Computed values

Calculations on tetragonal Ag1 Au3 Sc2(110) surface (P4mm, tetragonal) (film thickness 7.4 Å) with r2SCAN meta-GGA yield a nearest-neighbor distance averaged over all atoms of 2.824 Å, a slab thickness d between the centres of the outermost atoms of 5.089 Å and a minimum distance between any two atoms of 2.796 Å.
Calculations on trigonal Be1 Cd1 Te3 Zn1(11$\bar{2}$0) surface (P3m1, trigonal) (film thickness 4.3 Å) with mBEEF yield an electron affinity χ of 3.2 eV.
Calculations on V$_\text{La}$[0] in tetragonal La2 Mn1 N1 Zn1 (P4/mmm, tetragonal) (supercell of 30 atoms) with HSE06 hybrid DFT yield a density of states within about 0.4 eV of the Fermi energy of 0.481 states/eV per atom, a total magnetic moment per cell of 0.000 μ_B and a largest on-site spin moment of 3.489 μ_B.
With r2SCAN meta-GGA, we obtain for cubic Po1 Ra1(110) surface (Fm$\bar{3}$m, cubic) (film thickness 12.9 Å) a surface energy of 0.5 J/m2.